First-principles data

| Formula | Symmetry | System | Theory | Remark | Result |
|---|---|---|---|---|---|
| luzonite Ga0.75Al0.25As | - | interstitial silicon atom (Si_i), alloy with ordered site occupancies | r2SCAN with HSE06 band edges | a charge may not be stable; a lower state may be missing; the guest may have taken a host atom's site; an unsure finite-size correction | transition level above valence band (+4/+2) 0.10 eV; transition level below conduction band (+4/+2) 1.58 eV |
| the reaction Pt(CH3)2(CO)2* → Pt(CH2)(CH3)(CO)2* + H* on Si-terminated PtSi(011) (axes b < a < c) precovered with 5.7 I per nm² | - | 1.58 nm² cell | rev-vdW-DF2 | this method missed its lab check on clean surfaces' barriers; the surface itself rearranges | activation barrier from the adsorbed reactant 2.50 eV; energy of the transition state relative to the gas-phase reactant 2.07 eV |
| silicon vacancy close to the interface between a SiO2 overlayer and 4H-SiC(1-100) | - | site bonded to 3 C + 1 O, 4H-SiC region, 0.2 Å from interface 2 | HSE06 | one site in one model; one charge is only metastable; this method missed its lab check | transition level above valence band of 4H-SiC (-2/-3) 3.15 eV; transition level below conduction band of 4H-SiC (-2/-3) -0.02 eV; transition level above valence band of amorphous SiO2 (-2/-3) 5.65 eV; transition level below conduction band of amorphous SiO2 (-2/-3) 1.82 eV; transition level above valence band of 4H-SiC (-3/-4) 3.70 eV; transition level below conduction band of 4H-SiC (-3/-4) -0.57 eV |
| gas-phase dissociative electron attachment e⁻ + Hf(iPr)(NMe2)3 → Hf(NMe2)3⁻ + iPr | - | - | B2GP-PLYP-D3(BJ)//ωB97X-D3(BJ) | not checked against measurements | thermochemical threshold energy at 0 K 2.87 eV |
| aqueous cleavage of the Si-C bond of SiF3-CH=CH2 (a cluster model of a low-k film, as made or after a plasma) by water | - | extra explicit H2O: 3, medium: pure water, mechanism: associative | B3LYP-D4/C-PCM | this method missed its lab check | Gibbs energy rise at 25 °C (between the two points that set ωB97M-V's barrier) 114.1 kJ/mol |
| a-InGaZnO4 cooled at a rate of 3 × 10¹² K/s | - | In atom (bonded to 6 O; 3.21 Å from the defect) at an O vacancy (charge +2; the missing O was bonded to 3 Ga; nearest metals Ga at 1.6 Å, Ga at 2.1 Å, Ga at 2.7 Å, Ga at 2.7 Å and In at 3.2 Å) | LAK on r2SCAN geometries | such values missed their lab check, which had only other elements; a learned potential made the glass; includes a lasting rearrangement of the glass | quadrupole coupling C_Q of ¹¹⁵In -137 MHz |
| wurtzite aluminum nitride | - | vacancy–yttrium complex (VAl–YAl), charge 0, spin 3/2, about Cs symmetry, nucleus: Al with 4 N at 1.87 to 1.88 Å, 1.88 Å from the atom with the most spin, mean of 2 alike | r2SCAN on HSE06 geometries | the sign means little, as η is near 1 | quadrupole coupling eQVzz/h of ²⁷Al 2.60 MHz |
| zinc-blende GaAs | F-43m | interstitial Ti, charge +1, spin 3/2, about Td symmetry, nucleus: Ga with 4 As at 2.39 to 2.53 Å and 1 Ti at 2.63 Å, 2.63 Å from the atom with the most spin, mean of 4 alike | r2SCAN on HSE06 geometries | - | net spin on the atom (in its Voronoi cell) 0.053 electrons |
| bare α-Al2O3(0001) | - | Cl atom (bonded to W; Cl-W 2.27 Å) of intact adsorbed WOCl4, coverage 0.73 per nm² | HSE06 ΔSCF on r2SCAN+rVV10 geometries | its lab check passed, but had no case like this; partly dissociated, with a bond stretched by over 18%; at best metastable, as a reacted form is lower; a bond of the surface opens; less sure, as electrons probably drifted into a level that the hole pulls down | core-level Cl 2p3/2 binding energy (from the vacuum level of the adsorbate-free surface, calibrated to one measured line) 204.89 eV |
| bare β-Si3N4(0001) | - | surface N atom (bonded to H and 2 Si; 0.4 Å below the adsorbate-free surface's top heavy atom; one of 2 alike) beside reacted SiH2(NHtBu)2 (split into C8H19N2Si (on N and Si), H (on Si) and 2 × H (on N)), coverage 0.67 per nm² | r2SCAN ΔSCF on r2SCAN+rVV10 geometries | its lab check passed, but had no case like this; the surface is metastable, as it has a lower form; other products may be lower | core-level N 1s binding energy (from the vacuum level of the adsorbate-free surface, calibrated to one measured line) 402.87 eV; core-level N 1s binding-energy shift (relative to the substrate's own line) 0.24 eV; initial-state part of the N 1s shift (relative to the substrate's own line) -0.19 eV; final-state (screening) part of the N 1s shift (relative to the substrate's own line) 0.43 eV |
| β-gallia | C2/m | interstitial carbon atom (C_i) | DD-RSH-CAM | a lower state may be missing; this method missed its lab check | lowest stable charge -2 e |
| hexagonal silicon carbide(0001) | P63mc | wurtzite structure, 20.2 Å slab, relaxed in the 1×1 cell, cut between atomic planes 1.90 Å apart, with Si outermost on one side and C on the other, on the side cut with C outermost, for the C atom 2.38 Å below the outermost atom | r2SCAN | may depend on the slab's thickness | outward displacement from the bulk site -0.02 Å; lateral displacement from the bulk site 0.00 Å; Bader charge -2.69 e; shortest C-Si distance 1.876 Å; atomic magnetic moment 0.10 μB |